We ran PBEsol ΔSCF on r²SCAN+rVV10 geometries on a surface Zr atom (bonded to 6 O, and to Cl of the adsorbate; 1.6 Å below the adsorbate-free surface's top heavy atom; one of 2 alike) beside intact adsorbed Cl2 on hydroxylated monoclinic ZrO$_2$($\bar{1}$11) surface (4.5 bridging OH/nm²) (adsorbed at a surface density of 0.75 × 10¹⁴ per cm²) (remark: its lab check passed, but had no case like this; at best metastable, as a reacted form is lower; a bond of the surface opens; less sure for a transition metal in a compound) and found that its core-level Zr 3d5/2 binding-energy shift (relative to the substrate's own line) is -0.21 eV. We ran r²SCAN ΔSCF on r²SCAN+rVV10 geometries on a Zr atom (in a molecule with no bond to the surface; bonded to 4 N) of intact adsorbed Zr(NEtMe)4 on (101) surface of α-cristobalite SiO$_2$ with a single-silanol density of 4.9 nm⁻² (adsorbed at a surface density of 0.61 × 10¹⁴ per cm²) (remark: not checked against measurements; at best metastable, as a reacted form is lower; less sure for a transition metal in a compound) and found that its core-level Zr 3d5/2 binding-energy shift (relative to Zr bonded to 4 N in gaseous Zr(NEtMe)4) is 0.31 eV, its initial-state part of the Zr 3d5/2 shift (relative to Zr bonded to 4 N in gaseous Zr(NEtMe)4) is 0.84 eV and its final-state (screening) part of the Zr 3d5/2 shift (relative to Zr bonded to 4 N in gaseous Zr(NEtMe)4) is -0.53 eV.